We ran PET-MAD-S 1.6 (machine-learned potential) on BiHfSbSr in R3m, rhombohedral and found that its C44 is 43.80 GPa, its Poisson's ratio (Voigt–Reuss–Hill average) is 0.243, its polycrystalline P-wave velocity is 3.432 km/s, its transverse elastic wave velocity in the polycrystal is 2.000 km/s and its Debye temperature from elastic constants is 210.2 K.